Calculated properties

| Formula | Symmetry | Theory | Modulus of rigidity (G) [GPa] | Modulus of elasticity [GPa] |
|---|---|---|---|---|
| monoclinic Zr₂Mo₂C₃ | C2/m | DFT-r2SCAN | 115 | 294 |
| trigonal Zr₁₅Ge₆C₁₀ | P3̄m1 | DFT-r2SCAN | 111 | 272 |
| Co3N | P6322 | DFT-r2SCAN | 96 | 248 |
| monoclinic CsRbCa₂TiTa₂O₁₀ | P2₁ | DFT-r2SCAN | 43 | 104 |
| rhombohedral Sr₇Pt₄Ag₂Sb₆Cl₂ | R3̄m | r2SCAN+rVV10 | 26 | 68 |
| trigonal ordered Sr₀.₅Ca₀.₅Rh₂ | P3̄m1 | DFT-r2SCAN | 52 | 137 |
| tetragonal SrSc₂RuGe | P4/nmm | DFT-r2SCAN | 42 | 105 |
| YCu3Al2 | Cmmm | DFT-r2SCAN | 69 | 172 |
| orthorhombic HfPd₂Ag₂ | Cmmm | DFT-PBEsol | 60 | 160 |
| monoclinic PdAg₄Au₇ | P2/m | DFT-r2SCAN | 28 | 79 |
| NaCrF6 | P42/mcm | r2SCAN+U+rVV10 | 6 | 16 |
| tetragonal Ag₅Bi₄S₉ | I4/mmm | r2SCAN+rVV10 | 20 | 56 |